{"compound": "Ag3TiF7", "space_group": "R3m", "system": "Bi substituting for Ti, 1 in 4", "method": "EV93", "total magnetic moment per cell [Bohr magnetons]": 0.996, "largest local spin magnetic moment μ_spin [Bohr magnetons]": 0.119}
{"compound": "Sn2BiSbS5", "space_group": "Cm", "method": "PET-OMAD-S+D3(BJ) (machine-learned potential)", "E_form [eV atom⁻¹]": -0.48}